1. orthorhombic B2NP (No. 31): RPA@r2SCAN E_f -0.38 eV/atom
2. orthorhombic PdAu5Cu4 intermetallic (No. 65): DFT-HSE06 E_f -0.12 eV/atom
3. monoclinic Mn3Co2IrSi6 (manganese cobalt iridium silicide) (No. 12): r2SCAN+rVV10 E_f -0.36 eV/atom
4. Ti3Mn2Pd (P4/mmm): RPA@r2SCAN E_f -0.41 eV/atom
5. CuInSe2 (R-3m): DFT-r2SCAN E_f -0.38 eV/atom [experimental value: CuInSe2 (I-42d): formation enthalpy -0.52 eV/atom]
6. 2H-niobium ditelluride: r2SCAN+D3(BJ) E_f -0.52 eV/atom
7. orthorhombic VPd5 intermetallic (No. 65): DFT-r2SCAN E_f -0.23 eV/atom
8. LuNiGa5 (P4/mmm): DFT-PBEsol E_f -0.48 eV/atom
9. monoclinic Ag7Ni3 intermetallic (No. 12): DFT-r2SCAN E_f 0.24 eV/atom
10. rhombohedral B5SbAs4 (No. 160): SevenNet-l3i5 (machine-learned potential) E_f 0.08 eV/atom
11. SrCd2H6 (C2/m): DFT-PBEsol E_f -0.01 eV/atom
12. LaOs2Zn2C (P4/mmm): DFT (LDA) E_f -0.17 eV/atom
13. triclinic C6H2B2F2Se4 (No. 2): mBEEF (remark: doubtful: it includes the strain energy of another functional's geometry) E_f -0.44 eV/atom
14. tetragonal Nb3Cr5C4 (niobium chromium carbide) (No. 99), FM spin arrangement: DFT-PBEsol E_f -0.28 eV/atom
15. hexagonal Zr3ReAl3Si2 (zirconium rhenium aluminum silicide) (No. 189): r2SCAN+rVV10 E_f -0.63 eV/atom
16. monoclinic ScAlPAs (No. 8): DFT-r2SCAN E_f -0.87 eV/atom